DFT results

r²SCAN gives Cu₄MgSc₃ [R3̄m] a K_0 of 90 GPa.
r²SCAN gives GdNaO₂ [R3̄m] a K_0 of 85 GPa.
r²SCAN predicts that Bi₂SrK [C2/m] has a K_0 of 17 GPa.
r²SCAN+U gives TaCu₁₆Bi₇O₃₂ [C2] a K_0 of 158 GPa.
r²SCAN+rVV10 predicts that AgGa2PSe2 [I-4m2] has a K_0 of 69 GPa.
r²SCAN predicts that CaY3Ir8 [R3m] has a K_0 of 205 GPa.
r²SCAN gives Ni₁₂ScB₆ [Cmc2₁] a K_0 of 203 GPa.
r²SCAN+rVV10 gives cubic double perovskite BiYBa₂O₆ a K_0 of 133 GPa.